Calculated properties

SnPt2Se6 [P-3m1, trigonal], (0001) biaxial strain, ε = +1%
functional: HSE06+D3(BJ)
N(E) within ~0.2 eV of EF: 0.087 states/eV per atom
strain energy: 2.411 meV atom⁻¹
mean in-plane normal stress in the tension-positive convention: 1.779 GPa